{"formula": "Hf2PdAl3", "sg": "R-3m", "xc": "MACE-MPA-0 (machine-learned potential)", "bulk modulus [GPa]": 136}
{"formula": "ZrSn2S4Te2", "sg": "P3m1", "xc": "rVV10", "bulk modulus [GPa]": 33}
{"formula": "Zr2HfY3P6", "sg": "C2/m", "xc": "PET-MAD-S 1.6 (machine-learned potential)", "bulk modulus [GPa]": 103}
{"formula": "Cd4MgS3Te2", "sg": "R3m", "xc": "MACE-MPA-0 (machine-learned potential)", "bulk modulus [GPa]": 41}
{"formula": "TaAgSe3", "sg": "Cmcm", "xc": "PET-OMat-S (machine-learned potential)", "bulk modulus [GPa]": 66}
{"formula": "MnHfN2", "sg": "P3m1", "xc": "SevenNet-0 (machine-learned potential)", "bulk modulus [GPa]": 170}
{"formula": "Ru3MoGe2", "sg": "P4/mmm", "xc": "DFT-PBEsol", "bulk modulus [GPa]": 265}
{"formula": "Zn3MgSTe3", "sg": "Pmm2", "xc": "SevenNet-0 (machine-learned potential)", "bulk modulus [GPa]": 43}
{"formula": "PdCoHf2Ge2", "sg": "P3m1", "xc": "DFT-PBEsol", "bulk modulus [GPa]": 163}
{"formula": "BiSbTe2S", "sg": "P2/m", "xc": "MACE-MPA-0+D3(BJ) (machine-learned potential)", "bulk modulus [GPa]": 33}
{"formula": "Ga2AgSc", "sg": "P4/mmm", "xc": "MACE-MPA-0 (machine-learned potential)", "bulk modulus [GPa]": 77}
{"formula": "ZnCuPtBa", "sg": "R3m", "xc": "DFT-PBEsol", "bulk modulus [GPa]": 62}